Computed values

Q: What does PBE give for cubic ordered Hf0.75Ti0.25N (space group Pm-3m) ((001) biaxial strain, ε = +3%)?
A: The volume is 11.9 A^3/atom.

Task: estimate the MACE-MPA-0 (machine-learned potential) result for monoclinic SbGaNP (space group Pm) (uniaxial strain ε = -0.75% along [001]).
Answer: strain energy per atom 0.150 meV per atom and σ_uniaxial (tensile > 0) -0.319 GPa

Q: What does HSE06@PBE give for a two-dimensional structure of ordered PtSe0.25S1.75?
A: The calculated minimum direct energy gap is 2.704 eV.

Task: estimate the PBEsol result for cubic PbNbO3 (space group Pm-3m).
Answer: heat of formation -2.10 eV per atom

Task: estimate the PBEsol result for monoclinic W2MoSi6 (space group C2/m).
Answer: distance from molybdenum to the closest atom in its first coordination shell 2.603 angstrom and longest Mo bond length in the first coordination shell 2.621 angstrom

Q: What does MACE-MPA-0 (machine-learned potential) give for tetragonal PdFePtNi9 (space group P4mm)?
A: The volume is 11.9 A^3/atom.

Q: What does WC give for tetragonal CsNaTe (space group P4/nmm)?
A: The calculated minimum direct energy gap is 1.925 eV.

Q: What does PBEsol give for monoclinic HfSn3O8 (space group Cm)?
A: The heat of formation is -2.07 eV per atom.